compound & space group & system & functional & result & experiment \\
\hline
Ge1 Mn3 & P6$_{3}$/mmc, hexagonal & under 16 GPa pressure & r²SCAN & N(E) within ~0.2 eV of E$_{F}$ 0.613 states/eV per atom; electron spin polarization in an energy window around E$_{F}$ -20.42 %; highest spin magnetic moment among all atomic sites 1.758 μB & Ge1 Mn3 (D0_19, P63/mmc) at ambient pressure: ordered moment = 2.4 μB (for Mn, 77 K, composition Mn3.4Ge) \\
ordered Mg$_{0.25}$Cd$_{0.75}$Te & I$\bar{4}$2m, tetragonal & +1.5% (110) biaxial strain & r2SCANh & calculated energy gap 1.92 eV & - \\